DFT results

[r²SCAN+rVV10] amorphous Zr36Al26La26Ti12 oxide (remark: a learned potential made the glass): electronic dielectric constant = 4.14, static dielectric constant = 20.0
[r²SCAN+rVV10] amorphous Ge47In19Se34 (remark: a learned potential made the glass): electronic dielectric constant = 20.8, static dielectric constant = 33.8